First-principles data

compound & system & theory & remark & activation barrier from the separately adsorbed reactants [eV] \\
\hline
the reaction Ir(acac)* + H* → Ir* + Hacac* on Ir(211) & Hacac: acetylacetone (enol), acac: acetylacetonate & optB88-vdW//rev-vdW-DF2 & the same calculation in rev-vdW-DF2 missed its lab check; the saddle is only one stage's, and another may be higher; DFT didn't follow the whole path & 1.34 \\
reaction H$_{2}$* + F* → HF* + H* on Rh(111) precovered with 11.9 F per nm² & lateral cell area: 1.01 nm² & optB88-vdW//rev-vdW-DF2 & the same calculation in rev-vdW-DF2 missed its lab check on clean surfaces' barriers & 0.23 \\
reaction MoCp2Cl2* + Al* → MoCp2Cl* + AlCl* on Mo(110) precovered with 14.3 Al per nm² & lateral cell area: 1.75 nm² & RPBE//rev-vdW-DF2 & the barrier may be too high, as the path starts above the reactants' lowest state; a lower path, on which other bonds change too, may exist & 1.10 \\
the reaction Cu(P(CH3)3)(Cp)* + H* → Cu(P(CH3)3)* + CpH* on Al-terminated θ-CuAl2(001) precovered with 16.4 H per nm² & 1.83 nm² cell & rev-vdW-DF2 & this method missed its lab check on clean surfaces' barriers; the surface itself rearranges; the layer rearranges into a higher form than its reference, and a lower one may exist; the barrier may be too high, as the path starts above the reactants' lowest state; may include a further rebuilding of the surface; DFT didn't follow the whole path & 0.84 \\
surface step CH$_{3}$CH$_{2}$OH* + F* → CH$_{3}$CH$_{2}$O* + HF* on the (111) face of platinum & - & optB88-vdW//rev-vdW-DF2 & the same calculation in rev-vdW-DF2 missed its lab check; a lower minimum lies just before the saddle; the top lies below the separated reactants or products & -0.17 \\
the reaction HfNCl3* + H* → HfNCl2* + HCl* on Hf/N-terminated HfN(100) & - & r2SCAN+rVV10//rev-vdW-DF2 & the same calculation in rev-vdW-DF2 missed its lab check; freeing the products takes more than this barrier; a much lower path may exist; the path's real top is probably higher; only an estimate, as no saddle converged; a reactant or product has no intact minimum & 3.13 \\
the reaction Ru(cymene)(chd)* + O* → Ru(cymene)* + cyclo[CH(O)CH2CH2CHCHCH]* on Ru(10-15) & chd: 1,3-cyclohexadiene, cymene: p-cymene & optB88-vdW//rev-vdW-DF2 & the same calculation in rev-vdW-DF2 missed its lab check; an adsorbate's ring lies on the surface, and has nearly left its metal; the barrier may be far too high, as the path may not begin at the reactant's lowest pose; only an estimate, as no saddle converged & 1.45 \\
reaction Ni(iPr-amd)2* + H* → Ni(iPr-amd)* + HiPr-amd* on Ni/Si-terminated NiSi(111) precovered with 2.6 H per nm² & 1.54 nm² cell, HiPr-amd: N,N'-diisopropylacetamidine, iPr-amd: N,N'-diisopropylacetamidinate & r2SCAN+rVV10//rev-vdW-DF2 & the same calculation in rev-vdW-DF2 missed its lab check on clean surfaces' barriers; the layer rearranges into a higher form than its reference, and a lower one may exist; a lower path may have been missed & 0.74 \\
surface reaction Al(CH$_{3}$)$_{2}$Cl$_{2}$* + Cu* → Al(CH$_{3}$)Cl$_{2}$* + Cu(CH$_{3}$)* on η2-CuAl(001) (setting b < c < a) with a mixed Al/Cu surface termination & - & r2SCAN+rVV10//rev-vdW-DF2 & the same calculation in rev-vdW-DF2 missed its lab check; the saddle is only one stage's, and another may be higher; DFT didn't follow the whole path & 0.52 \\
elementary step NH$_{3}$* + I* → NH$_{2}$* + HI* on Si/Ti-terminated Ti$_{5}$Si$_{3}$(0001) & - & r2SCAN+rVV10//rev-vdW-DF2 & the same calculation in rev-vdW-DF2 missed its lab check; run without spin, with rev-vdW-DF2's change with spin added; the program warned about an electronic state; the saddle has no imaginary mode on a rigid slab; the barrier may be too low, as DFT didn't follow the whole path; a much lower path may exist & 2.64 \\
reaction ZrCpCl3* + SiCl3* → ZrCpCl2* + SiCl4* on Si-terminated ZrSi2(021) (axes c < a < b) & - & rev-vdW-DF2 & this method missed its lab check; only an estimate, as no saddle converged; further bonds break past the saddle & 0.68 \\